Simulation summary

* the gas-phase dissociative ionization e⁻ + Nb(O)H(OiPr)2 → NbH(OiPr)2⁺ + O + 2 e⁻: ωB97M-V//ωB97X-D3(BJ) (remark: not checked against measurements) thermochemical reaction threshold ΔE(0 K) 13.87 eV
* the reaction SiHBr3* → SiBr3* + H* on Si-terminated Mo5Si3(110): rev-vdW-DF2 (remark: not checked against measurements) surface reaction energy ΔE, each adsorbate in its own cell -1.39 eV
* surface reaction MoF3_ads → MoF2_ads + F_ads on tetragonal MoSi2(110) terminated by both Mo and Si atoms: harmonic transition-state theory on RPBE//rev-vdW-DF2 log₁₀ of the forward rate constant k_f (s⁻¹) at 200 °C 4.7, log₁₀ of the forward rate constant k_f (s⁻¹) at 300 °C 6.1, log₁₀ of the forward rate constant k_f (s⁻¹) at 400 °C 7.0, log10(k_rev/s⁻¹) at 300 °C, per site at unit coverages 7.7
* Ge(100)-(2×1), with one Cl on each dimer atom, one impact of a neutral 25 eV Ar atom, incident along the normal, aimed at a point 0.1 Å from the highest Ge atom, on a line that passes 0.70 Å from Cl 2.0 Å above the top and 0.10 Å from Ge at the top, slab at 0 K, depths below the host's highest atom, negative above it: r²SCAN molecular dynamics (remark: one trajectory, not a mean) projectile kinetic energy at 41.6 fs 5.10 eV, projectile kinetic energy at 57 fs 2.04 eV, projectile kinetic energy at 92.3 fs 0.56 eV, projectile kinetic energy at 128.6 fs 0.69 eV, projectile kinetic energy at 209.6 fs 0.33 eV, projectile kinetic energy at 251.6 fs 0.34 eV
* stack of 7 MoSe2 monolayers arranged as AbA BcB CaC AbA BcB CaC AbA, stacking sequence read from the bottom up, capital letters denote anions: optB86b-vdW (remark: not checked against measurements; sensitive to the choice of valence shells) interlayer adhesion energy per interface 24.98 meV Å⁻²
* Hf0.5Zr0.5O2 (polar orthorhombic Pca2₁) doped with Ga on 12.5% of the cation sublattice and charge-balanced by vacancies on 3.12% of O sites, film orientation (111), biaxial strain 0%, one Hf14Zr14Ga4O62 SQS, switching path: uniform, via Pbcm, oxygen through the cation planes: r²SCAN+rVV10 (remark: this method missed its lab check; includes an atom's hop to another site; real films switch at far lower fields) intrinsic coercive field from max. dE/dP along the path, forward switching 15.8 MV/cm, theoretical intrinsic coercivity from the steepest slope of the polarization-reversal path, backward 12.2 MV/cm
* a-SiOₓ (x = 1.5, Si44O66 model), one triplet O2 molecule, at one cell's bottleneck, in a ring of 10 Si and 9 O atoms, centred 2.49 Å from the nearest atom of the undisturbed glass, closest contact O to O 2.65 Å: r²SCAN on r²SCAN+rVV10 geometries (remark: not checked against measurements; the glass is a bond-switching model; the search can miss sites where the gas takes an electron or reacts) gas permeation barrier, taken as the maximum insertion energy along the easiest path through the glass with respect to the free gas 0.19 eV, activation energy for diffusion, from the most stable site to the top of the easiest path through the glass 0.29 eV
* amorphous In-Zn oxide (In:Zn = 1:3), 18 In atoms, defect-free, quenched sample 6: r²SCAN (remark: not checked against measurements; a learned potential made the glass) mean In 1s core-level binding-energy shift in the initial-state approximation for the 9 sites bonded to 5 O, with respect to the mean of all In sites 0.05 eV, mean In 1s core-level binding-energy shift in the initial-state approximation for the 8 sites bonded to 6 O, with respect to the mean of all In sites -0.06 eV
* amorphous In-Zn oxide (In:Zn = 2:1), In atom (with a share of the trapped electrons; neighbours O at 2.09, 2.14, 2.17 and 2.31 Å; nearest metal In at 2.83 Å; 2.7 Å from the defect) at interstitial H (charge -1; as a hydroxyl; nearest metals Zn at 2.4 Å, In at 2.6 Å, In at 2.7 Å, Zn at 2.8 Å and In at 2.9 Å): LAK on r²SCAN geometries (remark: such values missed their lab check, which had only other elements; a learned potential made the glass; it may ionize in a larger cell; metals trap two of the electrons, and in HSE06 such forms are almost never as stable as charge +1; includes a lasting rearrangement of the glass) ¹¹⁵In quadrupolar coupling constant C_Q -128 MHz, quadrupole asymmetry parameter η 0.79
* amorphous mixed oxide of indium, gallium and zinc in the atomic proportions 2:1:3, Zn atom (bonded to 4 O; 3.31 Å from the defect) at an O vacancy holding one H (charge -1; as H on metal; the missing O was bonded to 1 Ga and 3 Zn; nearest metals Ga at 1.8 Å, Zn at 1.9 Å, Zn at 2.5 Å, Zn at 2.9 Å and Zn at 3.3 Å): LAK on r²SCAN geometries (remark: such values missed their lab check; a learned potential made the glass; it may ionize in a larger cell; metals trap two of the electrons, and in HSE06 such forms are almost never as stable as charge +1; the sign means little, as η is near 1) QCC C_Q for Zn-67 17.7 MHz
* dissociation of adsorbed IrF5 into adsorbed IrF4 and F on Ir(100): harmonic transition-state theory on rev-vdW-DF2 (remark: this method missed its lab check on barriers) log₁₀ of the forward rate constant k_f (s⁻¹) at 200 °C 8.5, log₁₀ of the forward rate constant k_f (s⁻¹) at 300 °C 9.3, log₁₀ of the forward rate constant k_f (s⁻¹) at 400 °C 9.9, log10(k_rev/s⁻¹) at 300 °C, per site at unit coverages 5.5
* HfO2 in the polar orthorhombic Pca2_1 structure with Al replacing 6.25% and Gd replacing 6.25% of the cations, charge-balanced by vacancies on 3.12% of the O sites, σ = 0, Hf28Al2Gd2O62 SQS (one configuration), monodomain, direction 1 = longest axis, direction 3 = +P defined from the fluorite structure: PBEsol (remark: not checked against measurements; the polar phase is strongly distorted) elastic stiffness constant C11 279 GPa, elastic stiffness constant C22 388 GPa, elastic stiffness constant C33 379 GPa, elastic stiffness constant C23 125 GPa, elastic stiffness constant C13 85 GPa, elastic stiffness constant C12 112 GPa
* polar orthorhombic (Pca21) HfO2 with La on 6.25% of the cation sites and Ta on 6.25% of the cation sites, (001) film at +2% biaxial strain, one quasi-random Hf28La2Ta2O64 cell, uniform polarization reversal with the polar and spacer layers swapping roles: PBEsol (remark: the same calculation in r2SCAN+rVV10 missed its lab check; real films switch at far lower fields) intrinsic coercive field from max. dE/dP along the path, forward switching 28.9 MV/cm, theoretical intrinsic coercivity from the steepest slope of the polarization-reversal path, backward 25.0 MV/cm
* hydroxylated α-Al2O3(0001), with 15.3 bridging OH per nm², reaction O-H* + Sn(tBu)(NMe2)3 → O-Sn(tBu)(NMe2)2* + HNMe2 (first ligand exchange), 1.37 nm² cell: HSE06-D3(BJ)//r²SCAN+rVV10 (remark: not checked against measurements; other bonds change too) E_rxn (non-interacting reactants to non-interacting products) -1.29 eV
* hydrogen transfer from C2H2* to the Sc/Si-terminated ScSi(010) surface (c < a < b axis convention) to give CHC* and H*: r²SCAN+rVV10//rev-vdW-DF2 (remark: the same calculation in rev-vdW-DF2 missed its lab check) forward activation barrier from the adsorbed reactant 1.00 eV, energy of the activated complex relative to the reactant in the gas phase -1.21 eV
* amorphous InZnO_x (In/Zn = 5/1), O atom (bonded to 4 In at 2.12 to 2.43 Å), undefected host, quenched structure no. 4: r²SCAN with semicore states (remark: such values missed their lab check; a learned potential made the glass) ¹⁷O quadrupolar coupling constant C_Q 1.59 MHz